According to scalar-relativistic ωB97M-V, an isolated pair of neutral Ti and Rb atoms (lowest electronic state found, classical scattering by the repulsive part of the potential, by centre-of-mass energy) (remark: not checked against measurements) has an elastic momentum-transfer cross section Qm at 100 eV of 4.24 Å², an elastic momentum-transfer cross section Qm at 300 eV of 2.52 Å², an elastic momentum-transfer cross section Qm at 1000 eV of 1.27 Å² and an elastic momentum-transfer cross section Qm at 3000 eV of 0.616 Å². At the scalar-relativistic CCSD(T) level, the isolated neutral He–Cs diatomic system (lowest-energy state found, classical scattering from the repulsive branch, as a function of c.m. collision energy) (remark: not checked against measurements) shows an elastic momentum-transfer cross section Qm at 100 eV of 2.07 Å², an elastic momentum-transfer cross section Qm at 300 eV of 1.01 Å² and an elastic momentum-transfer cross section Qm at 1000 eV of 0.393 Å². According to scalar-relativistic PBE0, an isolated pair of neutral Ca and Sr atoms (lowest electronic state found, classical scattering by the repulsive part of the potential, by centre-of-mass energy) (remark: not checked against measurements) has an elastic momentum-transfer cross section Qm at 100 eV of 4.45 Å², an elastic momentum-transfer cross section Qm at 300 eV of 2.57 Å², an elastic momentum-transfer cross section Qm at 1000 eV of 1.26 Å² and an elastic momentum-transfer cross section Qm at 3000 eV of 0.603 Å². According to scalar-relativistic Hartree-Fock, the isolated neutral Mn–I diatomic system (lowest-energy state found, classical scattering from the repulsive branch, as a function of c.m. collision energy) (remark: not checked against measurements) has an elastic momentum-transfer cross section Qm at 100 eV of 4.81 Å², an elastic momentum-transfer cross section Qm at 300 eV of 2.93 Å², an elastic momentum-transfer cross section Qm at 1000 eV of 1.52 Å² and an elastic momentum-transfer cross section Qm at 3000 eV of 0.790 Å².